First-principles data

- MgCd2Zn3O6 in Pm, neutral Cd vacancy (site 2 of 2), 24-atom cell: r2SCAN+D3(BJ) net spin moment of the cell 2 μB, largest spin moment on one atom 0.527 μB
- SrSnGeO5 in C2/c, Va_Sn^0 center, 32-atom supercell: GGA-PBEsol (remark: doubtful) largest spin moment on one atom 0.984 μB
- Y2Sc2CSn2 in I4/mmm: r²SCAN lattice constant a 4.534 Å, lattice constant c 15.73 Å, density 5.311 g/cm³, mean distance to the nearest neighbour 2.576 Å, shortest distance between two atoms 2.267 Å
- LaPdSi in P213: MACE-MPA-0 (machine-learned potential) shear modulus (Hill average) 17.85 GPa, Young's modulus (Hill average) 50.24 GPa, elastic constant C11 105.2 GPa, elastic constant C12 82.71 GPa, elastic constant C44 24.30 GPa, Poisson's ratio (Hill average) 0.407